Calculated properties

Compound & Symmetry & System & Method & Remark & Result \\
\hline
cubic Ga1 Sb1 & F-43m, cubic & C_Sb substitutional defect at a 30° Shockley partial with Sb core, Burgers vector 1/6⟨112⟩, line along ⟨110⟩, glide plane (111), core structure: glide set, with its core atoms paired along the line, one defect per 17.3 Å of line & HSE06 on r²SCAN geometries & the same calculation in r2SCAN missed its lab check in Si; includes the potential of a charged line, which depends on the cell; an electronic state is unsure & Eb to the dislocation (Eb > 0 attractive), EF − E_VBM = 0.1 eV 0.64 eV; Eb to the dislocation (Eb > 0 attractive), EF − E_VBM = 0.65 eV 0.64 eV \\
cubic Ta & Im-3m, cubic & Cr replacing Ta at a ⟨100⟩ dislocation of edge character, Burgers vector ⟨100⟩, line along ⟨011⟩, glide plane (011), one defect per 9.3 Å of line & GGA-PBEsol & the same calculation in r2SCAN missed its lab check & defect–dislocation binding energy, positive for attraction 1.28 eV \\